We ran r2SCAN on an O atom (neighbours Ga at 1.89 Å (which has 4 O), Ga at 2.00 Å (3 O), In at 2.16 Å (5 O); 2.86 Å from the defect) at an O vacancy (charge 0; the missing O was bonded to 1 Ga and 2 Zn; nearest metals Ga at 1.4 Å, Zn at 1.6 Å, Zn at 2.4 Å, Zn at 3.2 Å and In at 3.5 Å) in low-density amorphous InGaZnO4 (5.24 g/cm³) (remark: not checked against measurements; a learned potential made the glass; with the core hole its sign may differ) and found that its initial-state O 1s binding energy relative to the average for oxygen in the defect-free film is 0.14 eV and its initial-state chemical shift of the O 1s XPS binding energy from the same atom's defect-free value is -0.34 eV.
When an O atom (bonded to 1 In, 2 Ga and 1 Zn; to 2 Ga and 1 Zn without the defect; 2.88 Å from the defect) at interstitial H (charge -1; as H on metal; nearest metals Ga at 1.6 Å, Zn at 2.1 Å, Zn at 3.0 Å, In at 3.2 Å and Zn at 3.3 Å) in amorphous InGaZnO_x (In/Ga/Zn molar ratio 1/1/2) is calculated with r2SCAN (remark: not checked against measurements; a learned potential made the glass; usually not the lowest form at this charge; includes a lasting rearrangement of the glass; without the cell's charged background, about 0.2 eV higher per unit of positive charge; with the core hole its sign may differ), the initial-state O 1s binding energy relative to the average for oxygen in the defect-free film is -0.02 eV and the initial-state chemical shift of the O 1s XPS binding energy from the same atom's defect-free value is 0.04 eV.
When an O atom (bonded to 3 In and 1 Ga; 3.10 Å from the defect) at interstitial H (charge +1; as a hydroxyl; nearest metals In at 2.4 Å, In at 2.8 Å, In at 2.8 Å, In at 2.9 Å and Ga at 3.0 Å) in amorphous In-Ga-Zn oxide (In:Ga:Zn = 4:1:1) is calculated with r2SCAN (remark: not checked against measurements; a learned potential made the glass; without the cell's charged background, about 0.2 eV higher per unit of positive charge; with the core hole its sign may differ), the initial-state O 1s binding energy relative to the average for oxygen in the defect-free film is 0.36 eV and the initial-state chemical shift of the O 1s XPS binding energy from the same atom's defect-free value is -0.04 eV.
When an O atom (neighbours Zn at 1.94 Å (which has 4 O), Zn at 1.99 Å (4 O), In at 2.10 Å (6 O), In at 2.25 Å (5 O); 2.75 Å from the defect) at an O vacancy holding one H (charge -1; as H on metal; the missing O was bonded to 2 In and 1 Zn; nearest metals Zn at 1.8 Å, In at 2.1 Å, In at 2.3 Å, In at 3.3 Å and In at 3.4 Å) in amorphous In-Ga-Zn oxide (In:Ga:Zn = 2:1:3) is calculated with r2SCAN (remark: not checked against measurements; a learned potential made the glass; metals trap two of the electrons, and in HSE06 such forms are almost never as stable as charge +1; includes a lasting rearrangement of the glass; without the cell's charged background, about 0.2 eV higher per unit of positive charge; with the core hole its sign may differ), the initial-state O 1s binding energy relative to the average for oxygen in the defect-free film is 0.12 eV and the initial-state chemical shift of the O 1s XPS binding energy from the same atom's defect-free value is 0.27 eV.